[Stillinger-Weber (force field)] trigonal Zn6S2Se3Te (space group P3m1, trigonal): second-order elastic constant C44 = 28.26 GPa, Hill-averaged Poisson ratio = 0.322, polycrystalline P-wave velocity = 5.103 km s⁻¹, transverse elastic wave velocity in the polycrystal = 2.614 km s⁻¹, θD from the mean sound velocity = 306.6 K
[MACE-MPA-0 (machine-learned potential)] rhombohedral AgAlTe2 (space group R3m, rhombohedral): second-order elastic constant C44 = 7.76 GPa, Hill-averaged Poisson ratio = 0.387, polycrystalline P-wave velocity = 3.040 km s⁻¹, transverse elastic wave velocity in the polycrystal = 1.306 km s⁻¹, θD from the mean sound velocity = 138.4 K